{"compound": "slab model of the tetragonal HfO2 (101) surface (P42/nmc, free-standing, 6 cation layers)", "system": "indexed on a 3.6 × 3.6 × 5.2 Å cell, bare, doped with 1 Nb for Hf and 1 N for O per 45 Å² cell, dopants in the outermost cation layer", "method": "r²SCAN+rVV10", "remark": "not checked against measurements; the doped film is only metastable", "average ECN of Nb": 4.2, "mean niobium bond length ⟨d⟩ [Å]": 1.940, "average q_Bader(Nb) [e]": 2.69, "mean number of cations bound to N": 4, "mean nitrogen bond length ⟨d⟩ [Å]": 2.150, "average q_Bader(N) [e]": -1.60}